Computed values

G0W0@r²SCAN (with r²SCAN's spin-orbit coupling added) predicts that monoclinic Cd2 Hg1 Te3 (Cc, No. 9) has a theoretical direct bandgap E_g,dir (G0W0 with SOC) of 0.79 eV and a theoretical G0W0+SOC direct–fundamental gap difference of 0.00 eV.